First-principles data

Within HISS+SOC, Si₃Ge₃N₈ (space group R3̄m, No. 166) is found to have a CBM effective mass of 0.36 m_0.

Within optB88-vdW, AuSn2In (space group I-4m2) (on the lattice of AuAg2In) is found to have a computed band gap of 0.0 eV.